Computed values

compound  system  method  remark  surface stress along the cell's 5.81 Å edge (positive if tensile) [N/m]  surface stress perpendicular to the cell's 5.81 Å edge (positive if tensile) [N/m]  magnitude of the shear surface stress along the cell's 5.81 Å edge [N/m]
a free-standing (-201) film of 6 cation layers cut from θ (C2/m) Al2O3  indexed on a 11.8 × 2.9 × 5.6 Å cell, 2×1 cell, with 2 HF taken up on each face per 41 Å² cell  r2SCAN+rVV10  not checked against measurements  5.18  0.69  0.01